Simulation summary

When the AlIn₂PAs₂(010) surface (Cm, monoclinic) (slab thickness = 6.2 Å) is calculated with PET-MAD-S 1.6+D3(BJ) (machine-learned potential), the surface energy is 0.88 J/m2.

When the (010) surface of AgCuS (Pnma) (4.0 Å film) is calculated with PET-OMAD-S (machine-learned potential), the surface energy is 0.37 J/m2.

When the Cu₃Pt(111) surface (Pm3̄m, cubic) (slab thickness = 4.3 Å) is calculated with PBE, the surface energy is 1.41 J/m2.

We ran PBEsol on the columbite titanium(IV) oxide(001) surface (slab thickness = 12.2 Å) and found that its surface energy is 1.23 J/m2. As measured, TiO2 (rutile, P42/mnm) has a mean surface energy of 2.2 J/m² (calorimetry).

When the (100) surface of ThPt2Si2 (P4/nmm) (8.5 Å film) is calculated with PBEsol, the surface energy is 1.66 J/m2.

We ran EAM (force field) on the hcp copper(101̄0) surface (slab thickness = 6.6 Å) and found that its surface energy is 1.25 J/m2. Experimentally, Cu (fcc, Fm-3m) has a mean surface energy of 1.7 J/m².

When the rock-salt scandium(III) nitride(110) surface (slab thickness = 11.2 Å) is calculated with PET-MAD-S 1.6 (machine-learned potential), the surface energy is 3.07 J/m2.

We ran revPBE+D3(BJ) on the zinc-blende aluminum monophosphide(110) surface (slab thickness = 15.6 Å) (remark: doubtful: it includes the strain energy of another functional's geometry) and found that its surface energy is 1.27 J/m2.

When the BiNaTe₂(112̄0) surface (R3̄m, rhombohedral) (slab thickness = 9.0 Å) is calculated with SevenNet-l3i5 (machine-learned potential), the surface energy is 0.23 J/m2.

When the CoFeTaSc(110) surface (P4mm, tetragonal) (slab thickness = 8.7 Å) is calculated with LDA (remark: doubtful: it includes the strain energy of another functional's geometry), the surface energy is 2.16 J/m2.

We ran PBEsol on the ordered Si₁.₅Ge₀.₅C(100) surface (I4̄m2, tetragonal) (slab thickness = 4.9 Å) and found that its surface energy is 1.56 J/m2.

When the ZnZr₂(100) surface (I4/mmm, tetragonal) (slab thickness = 4.9 Å) is calculated with r2SCAN (remark: doubtful: it includes the strain energy of another functional's geometry), the surface energy is 1.82 J/m2.